First-principles data

| Formula | Space group | Theory | Energy relative to the Pca21 phase [meV atom⁻¹] |
|---|---|---|---|
| cubic HfO2 | Fm-3m | DFT (PBEsol) | 48.01 |